Computed values

crystal, theory, remark, result
"amorphous aluminum strontium hafnium oxide (Sr/(Al+Sr+Hf) = 0.33, Hf/(Al+Sr+Hf) = 0.22)", r²SCAN+rVV10, a learned potential made the glass, isochoric specific heat capacity from harmonic phonons at 500 K 0.516 J g⁻¹ K⁻¹; isochoric specific heat capacity from harmonic phonons at 600 K 0.536 J g⁻¹ K⁻¹
"a-Ge–Sb–Te–Se (30 at.% Ge, 8 at.% Sb, 27 at.% Te and 35 at.% Se)", r²SCAN+rVV10, a learned potential made the glass, isochoric specific heat capacity from harmonic phonons at 100 K 0.197 J g⁻¹ K⁻¹; isochoric specific heat capacity from harmonic phonons at 150 K 0.228 J g⁻¹ K⁻¹; isochoric specific heat capacity from harmonic phonons at 200 K 0.243 J g⁻¹ K⁻¹; isochoric specific heat capacity from harmonic phonons at 250 K 0.251 J g⁻¹ K⁻¹; isochoric specific heat capacity from harmonic phonons at 300 K 0.255 J g⁻¹ K⁻¹; isochoric specific heat capacity from harmonic phonons at 400 K 0.260 J g⁻¹ K⁻¹
"a-SiCaBON (30.4 at.% Si, 7.2 at.% Ca, 4.6 at.% B, 23.7 at.% O and 34.1 at.% N)", r²SCAN+rVV10, a learned potential made the glass, isochoric specific heat capacity from harmonic phonons at 500 K 0.955 J g⁻¹ K⁻¹; isochoric specific heat capacity from harmonic phonons at 600 K 1.02 J g⁻¹ K⁻¹
amorphous silicon aluminum oxide (Al/(Si+Al) = 0.26), r²SCAN+rVV10, a learned potential made the glass; the cells have voids, isochoric specific heat capacity from harmonic phonons at 100 K 0.263 J g⁻¹ K⁻¹; isochoric specific heat capacity from harmonic phonons at 150 K 0.417 J g⁻¹ K⁻¹; isochoric specific heat capacity from harmonic phonons at 200 K 0.548 J g⁻¹ K⁻¹; isochoric specific heat capacity from harmonic phonons at 250 K 0.657 J g⁻¹ K⁻¹; isochoric specific heat capacity from harmonic phonons at 300 K 0.748 J g⁻¹ K⁻¹; isochoric specific heat capacity from harmonic phonons at 400 K 0.887 J g⁻¹ K⁻¹